Computed values

Formula, System, Method, Remark, ¹⁷O NMR quadrupolar coupling parameter C_Q [MHz], η_Q
low-density amorphous InGaZnO4 (5.53 g/cm³), "O atom (neighbours Ga at 1.81 Å (which has 5 O), Zn at 2.00 Å (5 O), In at 2.06 Å (6 O), Zn at 2.45 Å (5 O); 2.5 Å from the defect) at interstitial H (charge -1; as H on metal; nearest metals Zn at 1.7 Å, Ga at 1.8 Å, Zn at 2.2 Å, Ga at 2.9 Å and Ga at 3.1 Å)", r²SCAN, "such values missed their lab check; a learned potential made the glass; usually not the lowest form at this charge; the sign means little, as η is near 1", -3.84, 0.90